Within DFT-PBEsol, a (010) slab of monoclinic SnGe4C [Cm] (5.7 Å thick layer) is found to have a work function of 4.8 eV.

Within HSE12s, a (10-10) slab of rhombohedral Sc4RhInGa2 [R-3m] (5.5 Å thick layer) is found to have a work function of 3.5 eV.

A (111) slab of cubic Mg6Si2N [Fm-3m] (14.6 Å thick layer) was studied in hybrid DFT (HSE06), where its work function equals 4.0 eV.

The (110) surface of Ni2GaSi [P4/mmm] (5.9 Å film) was studied in DFT (r2SCAN), where its work function equals 4.9 eV.

Within DFT (LDA), a (100) slab of orthorhombic NiAuSn2 [Pmmn] (3.8 Å thick layer) is found to have a work function of 4.7 eV.

Within DFT (r2SCAN), a (100) slab of tetragonal CaLa2As2 [P4/mbm] (12.0 Å thick layer) is found to have a work function of 3.1 eV.

The (010) surface of NbCrTe5 [P21/m] (9.3 Å film) was studied in DFT-PBEsol, where its work function equals 4.9 eV.

A (11-20) slab of hexagonal ZrCuAl [P-6m2] (6.3 Å thick layer) was studied in DFT-PBEsol, where its work function equals 4.2 eV.

Within DFT (LDA), a (001) slab of monoclinic Pd2Au [C2/c] (9.2 Å thick layer) is found to have a work function of 5.8 eV.

Within N12, a (100) slab of tetragonal Ta2VSi2 [P4/mbm] (9.7 Å thick layer) is found to have a work function of 4.2 eV.

The (100) surface of Hf6MoAl [I4/mmm] (9.0 Å film) was studied in DFT-PBEsol, where its work function equals 4.1 eV.

Within mBEEF, a (110) slab of IrRh4 (approx. thickness: 8 Å, orientation: {210} (parent cubic basis)) is found to have a work function of 4.7 eV.